Simulation summary

PBEsol run on InAlYN₃(112̄0) slab [#156], d_slab = 6.5 Å finished: electron affinity = 3.86 eV
PBEsol run on CuAgHf₄(1 0 0) slab [#12], d_slab = 5.7 Å finished: theoretical energy gap = 0.00 eV
rev-vdW-DF2 run on Pt₂SnS₆ [#12], sheet, thickness 1 layer finished: electron affinity = 4.86 eV
WC run on Ni₈CoFe₃ [#47], Al substituting for Ni (Al_Ni) (site 2 of 5), with 12.5% aluminum (remark: doubtful) finished: total spin moment m_s of the cell = 13.41 Bohr magnetons
PBE run on Al₂NP [#156] finished: average volume per atom = 15.3 Å3/atom
PBE run on ZrTa₂N₃ [#187], Cl substituting for N (Cl_N) (site 3 of 4), with 16.7% chlorine finished: electronic density of states near the Fermi level (within about 0.4 eV) = 0.561 states/eV per atom
r2SCAN run on Ti₃NbSi₄ [#47], neutral Ti vacancy (V_Ti) (next to 8 Si and 4 Ti), 32 atoms/cell finished: electronic density of states near the Fermi level (within about 0.4 eV) = 0.569 states/eV per atom
PBEsol run on TiGeO₄(1 0 0) slab [#31], d_slab = 4.4 Å finished: surface formation energy = 2.01 J/m^2
LDA run on ZrHf₃Se₈ [#164] finished: mixing energy relative to HfSe₂ and ZrSe₂ in the P3̄m1 structure = -0.010 meV per atom
PBE+D3(BJ) run on Ge5SiP6 [Cm] finished: E_f = -0.04 eV/atom
TPSS run on ZrHf₂S₂Se₄ [#8] (remark: doubtful: it includes the strain energy of another functional's geometry) finished: E_f = -1.46 eV/atom
MACE-MPA-0 (machine-learned potential) run on SnSi₂GeO₈ [#2] finished: E_f = -2.22 eV/atom
r2SCAN run on germanium finished: unit cell dimension a = 5.675 Å, density = 5.279 g cm⁻³, average distance from each atom to its closest neighbor = 2.457 Å, average distance between Ge and its 4 nearest neighbours = 2.457 Å [measured: a = 5.65 Å (diamond, 290 K), density 5.32 g/cm³ (α)]
PBE run on zirconium disilicide(0 0 1) slab [#63], d_slab = 9.2 Å finished: electronic density of states near the Fermi level (within about 0.2 eV) = 0.384 states/eV per atom
r2SCAN run on InScYN₃(1 0 0) slab [#12], d_slab = 4.9 Å (remark: doubtful: it includes the strain energy of another functional's geometry) finished: surface formation energy = 2.76 J/m^2
LDA (VWN) run on InTl(112̄0) slab [#166], d_slab = 7.0 Å (remark: doubtful: it includes the strain energy of another functional's geometry) finished: surface formation energy = 0.50 J/m^2
PBE run on SnHfSi₂O₈ [#119], Al substituting for Sn (Al_Sn), 1 out of 4 finished: unit cell dimension a = 6.556 Å, lattice parameter c = 6.076 Å, avg. dopant–NN distance (8 neighbors) = 2.197 Å, ΔV_atom/V_atom = -1.227 %
LDA run on BiSb₃O₄Br₄, sheet (remark: doubtful) finished: ionisation energy = 6.73 eV
r2SCAN run on YNbO4 [P2/c], (001) surface, 5.3 Å film finished: ionisation energy = 7.55 eV
rSCAN run on SiGeO4 [Cmmm], neutral Si-on-Ge antisite, under -2.25% of biaxial strain in the (001) plane ({001} on the underlying tetragonal axes), 24-atom cell, from the pure elements (remark: doubtful: it includes the strain energy of another functional's geometry) finished: formation energy = -2.98 eV
r2SCAN run on Zn₄Se₂TeS(1 0 0) slab [#121], d_slab = 8.5 Å finished: ionisation energy = 4.69 eV
PBE+D3(BJ) run on AlBNSb [P-6m2] finished: average volume per atom = 17.7 Å3/atom
PBE+D3(BJ) run on Bi2O2Te [I4/mmm] finished: electronic density of states near the Fermi level (within about 0.2 eV) = 0.051 states/eV per atom
PBE run on ZrHf₃Se₆Te₂ [#6], neutral Se vacancy (V_Se) (site 2 of 6), 24 atoms/cell (remark: doubtful: the moment doesn't fit the electron count, so bands are partly filled on this k-mesh) finished: total spin moment m_s of the cell = 1.117 Bohr magnetons, highest spin magnetic moment among all atomic sites = 0.383 Bohr magnetons
RPBE run on Ti₅Ge₃ [#193] finished: electronic density of states near the Fermi level (within about 0.4 eV) = 0.712 states/eV per atom
PBEsol run on TaZrC₂ [#166], B substituting for C (B_C), 1 out of 14 finished: substitutional energy = 0.51 eV
PBE+D3(BJ) run on Sn₃MgO₄ [#107], sheet, thickness 1 layer finished: average distance from each atom to its closest neighbor = 2.085 Å, out-of-plane distance between the outermost atoms = 2.292 Å, unit cell dimension a = 5.446 Å
HSE06@PBE run on Al₂InN₃(112̄0) slab [#156], d_slab = 8.1 Å finished: ionisation energy = 6.04 eV
WC run on CV₂ [#164], neutral C vacancy (Vac_C), 27 atoms/cell finished: electronic density of states near the Fermi level (within about 0.4 eV) = 0.734 states/eV per atom
PBEsol run on TiZrSi₂(1 0 0) slab [#31], d_slab = 3.7 Å finished: workfunction = 4.09 eV
AM05 run on LaYTe6, neutral Te vacancy (next to 4 Te and 2 Y) in a sheet, 32-atom cell, from the pure elements (remark: doubtful: it includes the strain energy of another functional's geometry) finished: formation energy = 0.53 eV
PBE run on HgCdSTe [#160], Se substituting for Te (Se_Te), 1 out of 7 (remark: doubtful: it includes the strain energy of another functional's geometry) finished: substitutional energy = -0.39 eV